Ag at the Σ5 (210)[001] symmetric tilt grain boundary of Rh (fcc), substituted for Rh, areal solute concentration 3.1 atoms/nm² by r²SCAN -> minimum Ag-Rh internuclear distance 2.83 Å, Bader charge of the Ag solute 0.08 e, change in grain boundary normal expansion with respect to the clean boundary 0.08 Å
α-cristobalite SiO2(101) with 4.9 single silanols per nm², after adsorbing 2.5 HF per nm², 1.63 nm² cell by r2SCAN+rVV10 -> ΔE<sub>vac</sub> vs. the unmodified surface (referenced to the potential deep in the slab) 0.53 eV
a free-standing (100) film of 8 cation layers cut from tetragonal (P42/nmc) HfO2, indexed on a 3.6 × 3.6 × 5.2 Å cell, with 1 × (O replaced by 2 Cl) on each face per 37 Å² cell by r2SCAN+rVV10 (remark: the same calculation in HSE06 missed its lab check; it may have no barrier to the lower form; only metastable; the k-mesh can miss a band edge) -> IP (bulk VBM, average of both sides) 9.17 eV
Si-terminated TaSi<sub>2</sub>(10-12) slab with P substituted at one Si site 0.4 Å below the surface by BEEF-vdW on rescaled rev-vdW-DF2 geometries (remark: the same calculation in rev-vdW-DF2 missed its lab check on pure metals) -> ΔE<sub>sub</sub> (P from PH<sub>3</sub>(g) − 3/2 H<sub>2</sub>(g), Si to Si(s)) -0.98 eV, segregation energy relative to the equivalent site 4.2 Å below the surface (negative if this site is favored) -0.77 eV
Hf<sub>0.5</sub>Zr<sub>0.5</sub>O<sub>2</sub>:Cr (Pca2₁, 18.8% cation-site substitution, 4.69% of O sites vacant for charge balance), cell and ions relaxed to zero stress, single Hf<sub>13</sub>Zr<sub>13</sub>Cr<sub>6</sub>O<sub>61</sub> SQS cell by LDA (remark: not checked against measurements; uncertain, as one strain is very soft) -> B<sub>H</sub> 177 GPa, shear modulus (Voigt–Reuss–Hill average) 84 GPa
the gas-phase dissociative ionization e⁻ + RhCl2 → RhCl⁺ + Cl + 2 e⁻ by CCSD(T)//ωB97X-D3(BJ) (remark: not checked against measurements) -> thermochemical threshold at 0 K 12.13 eV
process e⁻ + Ta(SiH<sub>3</sub>)F<sub>4</sub> → TaF<sub>4</sub> + SiH<sub>3</sub>⁻ (dissociative attachment, gas phase) by PBE0-D3(BJ)//ωB97X-D3(BJ) (remark: not checked against measurements) -> thermochemical threshold at 0 K 0.96 eV
reaction chd* → cyclo[CH2CHCHCHCHCH]* + H* on Ru(0001) precovered with 1.9 (EtCp) per nm², 1.59 nm² cell, chd: 1,3-cyclohexadiene by RPBE//rev-vdW-DF2 (remark: the clean surface's cell may differ in width) -> difference in gas-referenced transition-state energy between the covered and clean surfaces (covered − clean) 1.05 eV
bare (100) face of TiN, C atom (bonded to 2 H, C and Al; one of 2 alike) of intact adsorbed AlEt3, adsorbed at an areal density of 0.86/nm² by r2SCAN+rVV10 -> minimum bond distance r<sub>min</sub>(C–H) 1.10 Å, longest C–H bond 1.11 Å, bond length d(C-C) 1.54 Å, r(C-Al) 2.00 Å, Δz above the uppermost heavy atom of the adsorbate-free surface 2.8 Å
clean (110) surface of tungsten, C atom (bonded to H, N and C, and to W of the surface; one of 2 alike) of intact adsorbed 1,3-dimethylimidazol-2-ylidene, adsorbed at an areal density of 0.88/nm² by PBEsol ΔSCF on r2SCAN+rVV10 geometries (remark: not checked against measurements) -> core-level C 1s binding-energy shift (relative to C bonded to H, C and N in gaseous IMe, after adding the adsorbate-free surface's work function) -0.70 eV
freestanding (11-20)-oriented α-Al<sub>2</sub>O<sub>3</sub> (corundum structure, R-3c) film 6 cation layers thick, indexed in a 4.8 × 4.8 × 13.0 Å basis, double-sided HF adsorption, 4 per side per 36 Å² cell by r2SCAN+rVV10 (remark: not checked against measurements) -> interlayer spacing between cation layers 1 and 2 (numbered from the surface, averaged over both faces) 2.384 Å, interlayer spacing between cation layers 2 and 3 (numbered from the surface, averaged over both faces) 2.373 Å, interlayer spacing between cation layers 3 and 4 (numbered from the surface, averaged over both faces) 2.375 Å
hcp Ru(10-10) under a thin melt-quenched TiN layer, layer of 43 atoms per nm², mean of 2 samples, cut with its top layer 0.78 Å above the next, 92 Å² surface cell by r²SCAN (remark: a learned potential made the layer) -> mean Ru-N bond length at the interface with the substrate, added-atom bonds only 2.10 Å, mean Ru-Ti bond length at the interface with the substrate, added-atom bonds only 2.90 Å